Calculated properties

LDA run on SnZrO4 (001) [C2/c], 5.7 Å film finished: VBM depth below vacuum = 6.00 eV
LDA run on Bi4As3 [R-3m], Mg at the Bi position (3-fold site), 1 in 16 (remark: doubtful) finished: near-Fermi-level density of states (DOS, window half-width ≈ 0.4 eV) = 0.471 states/eV per atom